Simulation summary

According to detailed balance with unit sticking on optB88-vdW//rev-vdW-DF2, the CH2CHNH2 adsorbate on the Co/Si-terminated CoSi2(110) facet (remark: the same calculation in rev-vdW-DF2 missed its lab check on binding energies) has a log10 of the desorption rate constant in s⁻¹ (200 °C) of 2.8, a log10 of the desorption rate constant in s⁻¹ (300 °C) of 5.5 and a log10 of the desorption rate constant in s⁻¹ (400 °C) of 7.4. According to detailed balance with unit sticking on optB88-vdW//rev-vdW-DF2, Al(CH3CH(CH2)CH3)2Cp adsorbed on Al-terminated D023-ZrAl3(110) (remark: the same calculation in rev-vdW-DF2 missed its lab check on binding energies; some starts fell apart, so it may be short-lived) has a log10 of the desorption rate constant in s⁻¹ (200 °C) of 4.3, a log10 of the desorption rate constant in s⁻¹ (300 °C) of 6.8 and a log10 of the desorption rate constant in s⁻¹ (400 °C) of 8.5. At the detailed balance with unit sticking on RPBE//rev-vdW-DF2 level, Al(N(CH3)2)2Cl on Al/Ru-terminated RuAl(110) (remark: the same calculation in rev-vdW-DF2 missed its lab check on binding energies) shows a log10 of the desorption rate constant in s⁻¹ (200 °C) of 8.4, a log10 of the desorption rate constant in s⁻¹ (300 °C) of 10.3 and a log10 of the desorption rate constant in s⁻¹ (400 °C) of 11.7. At the detailed balance with unit sticking on optB88-vdW//rev-vdW-DF2 level, SiH2I2 surface species on a Mo5Si3(110) slab with silicon termination (remark: the same calculation in rev-vdW-DF2 missed its lab check on binding energies; some starts fell apart, so it may be short-lived) shows a log10 of the desorption rate constant in s⁻¹ (200 °C) of -2.9, a log10 of the desorption rate constant in s⁻¹ (300 °C) of 0.6 and a log10 of the desorption rate constant in s⁻¹ (400 °C) of 3.0. At the detailed balance with unit sticking on optB88-vdW//rev-vdW-DF2 level, RhCl3 adsorbed on Rh(100) (remark: the same calculation in rev-vdW-DF2 missed its lab check on binding energies; a pose with a barely broken bond is lower; some starts fell apart, so it may be short-lived) shows a log10 of the desorption rate constant in s⁻¹ (200 °C) of -35.0, a log10 of the desorption rate constant in s⁻¹ (300 °C) of -25.7 and a log10 of the desorption rate constant in s⁻¹ (400 °C) of -19.2. At the detailed balance with unit sticking on rev-vdW-DF2 level, IrCp(CO)2 adsorbed on Ir(100) (remark: this method missed its lab check on binding energies; an adsorbate's ring lies on the surface, and has nearly left its metal) shows a log10 of the desorption rate constant in s⁻¹ (200 °C) of -30.9, a log10 of the desorption rate constant in s⁻¹ (300 °C) of -22.2 and a log10 of the desorption rate constant in s⁻¹ (400 °C) of -16.1. According to detailed balance with unit sticking on RPBE//rev-vdW-DF2, C2H4 adsorbate on Al/Cu-terminated η2-CuAl(001) slab (axes b < c < a) (remark: the same calculation in rev-vdW-DF2 missed its lab check on binding energies) has a log10 of the desorption rate constant in s⁻¹ (200 °C) of 8.6, a log10 of the desorption rate constant in s⁻¹ (300 °C) of 10.0 and a log10 of the desorption rate constant in s⁻¹ (400 °C) of 11.0. According to detailed balance with unit sticking on optB88-vdW//rev-vdW-DF2, AlHF2 adsorbed on the Pt (111) facet (remark: the same calculation in rev-vdW-DF2 missed its lab check on binding energies) has a log10 of the desorption rate constant in s⁻¹ (200 °C) of 6.0, a log10 of the desorption rate constant in s⁻¹ (300 °C) of 7.7 and a log10 of the desorption rate constant in s⁻¹ (400 °C) of 8.8. According to detailed balance with unit sticking on r2SCAN+rVV10//rev-vdW-DF2, AlHI2 adsorbed on Al/Cu-terminated θ-CuAl2(101) (remark: the same calculation in rev-vdW-DF2 missed its lab check on binding energies) has a log10 of the desorption rate constant in s⁻¹ (200 °C) of -4.1, a log10 of the desorption rate constant in s⁻¹ (300 °C) of -0.5 and a log10 of the desorption rate constant in s⁻¹ (400 °C) of 2.0. According to detailed balance with unit sticking on r2SCAN+rVV10//rev-vdW-DF2, surface-bound Al(N(CH3)2)2Cl on Ni2Al3(10-11) with aluminum termination (remark: the same calculation in rev-vdW-DF2 missed its lab check on binding energies) has a log10 of the desorption rate constant in s⁻¹ (200 °C) of -17.2, a log10 of the desorption rate constant in s⁻¹ (300 °C) of -10.7 and a log10 of the desorption rate constant in s⁻¹ (400 °C) of -6.2. At the detailed balance with unit sticking on optB88-vdW//rev-vdW-DF2 level, Ni(PF3)4 adsorbed on Si-terminated NiSi2(111) (remark: the same calculation in rev-vdW-DF2 missed its lab check on binding energies) shows a log10 of the desorption rate constant in s⁻¹ (200 °C) of 10.4, a log10 of the desorption rate constant in s⁻¹ (300 °C) of 11.5 and a log10 of the desorption rate constant in s⁻¹ (400 °C) of 12.2. According to detailed balance with unit sticking on r2SCAN+rVV10//rev-vdW-DF2, the (CH3)3CNH2 adsorbate on the Hf/N-terminated HfN(100) facet (remark: the same calculation in rev-vdW-DF2 missed its lab check on binding energies) has a log10 of the desorption rate constant in s⁻¹ (200 °C) of 2.3, a log10 of the desorption rate constant in s⁻¹ (300 °C) of 4.8 and a log10 of the desorption rate constant in s⁻¹ (400 °C) of 6.5. According to detailed balance with unit sticking on rev-vdW-DF2, (CH3)2NNH2 adsorbed on Co(0001) (remark: this method missed its lab check on binding energies) has a log10 of the desorption rate constant in s⁻¹ (200 °C) of 4.5, a log10 of the desorption rate constant in s⁻¹ (300 °C) of 6.8 and a log10 of the desorption rate constant in s⁻¹ (400 °C) of 8.3. According to detailed balance with unit sticking on r2SCAN+rVV10//rev-vdW-DF2, the SiF2I2 adsorbate on the Si/Ti-terminated Ti5Si3(0001) facet (remark: the same calculation in rev-vdW-DF2 missed its lab check on binding energies; run without spin, with rev-vdW-DF2's change with spin added; the program warned about an electronic state; an adsorbate has partly split) has a log10 of the desorption rate constant in s⁻¹ (200 °C) of -11.1, a log10 of the desorption rate constant in s⁻¹ (300 °C) of -6.2 and a log10 of the desorption rate constant in s⁻¹ (400 °C) of -2.8. According to detailed balance with unit sticking on r2SCAN+rVV10//rev-vdW-DF2, Al(CH2CHCH2)Cl2 surface species on a NiAl(100) slab with aluminum termination (remark: the same calculation in rev-vdW-DF2 missed its lab check on binding energies) has a log10 of the desorption rate constant in s⁻¹ (200 °C) of -18.4, a log10 of the desorption rate constant in s⁻¹ (300 °C) of -11.8 and a log10 of the desorption rate constant in s⁻¹ (400 °C) of -7.2. At the detailed balance with unit sticking on optB88-vdW//rev-vdW-DF2 level, Si2Cl6 adsorbed on Si/Ti-terminated C54-TiSi2(131) (axes a < b < c) (remark: the same calculation in rev-vdW-DF2 missed its lab check on binding energies) shows a log10 of the desorption rate constant in s⁻¹ (200 °C) of 4.0, a log10 of the desorption rate constant in s⁻¹ (300 °C) of 6.2 and a log10 of the desorption rate constant in s⁻¹ (400 °C) of 7.7. At the detailed balance with unit sticking on optB88-vdW//rev-vdW-DF2 level, SiCl3F adsorbed on Si-terminated ZrSi2(021) (axes c < a < b) (remark: the same calculation in rev-vdW-DF2 missed its lab check on binding energies) shows a log10 of the desorption rate constant in s⁻¹ (200 °C) of 11.8, a log10 of the desorption rate constant in s⁻¹ (300 °C) of 12.4 and a log10 of the desorption rate constant in s⁻¹ (400 °C) of 12.9. At the detailed balance with unit sticking on r2SCAN+rVV10//rev-vdW-DF2 level, CH3I/HfSi(210) (Si termination, lattice parameters b < c < a) (remark: the same calculation in rev-vdW-DF2 missed its lab check on binding energies) shows a log10 of the desorption rate constant in s⁻¹ (200 °C) of 4.7, a log10 of the desorption rate constant in s⁻¹ (300 °C) of 6.5 and a log10 of the desorption rate constant in s⁻¹ (400 °C) of 7.7. According to detailed balance with unit sticking on r2SCAN+rVV10//rev-vdW-DF2, SiClI3(ads) on the mixed Mo–Si termination of tetragonal MoSi2(110) (remark: the same calculation in rev-vdW-DF2 missed its lab check on binding energies) has a log10 of the desorption rate constant in s⁻¹ (200 °C) of -13.9, a log10 of the desorption rate constant in s⁻¹ (300 °C) of -8.5 and a log10 of the desorption rate constant in s⁻¹ (400 °C) of -4.7.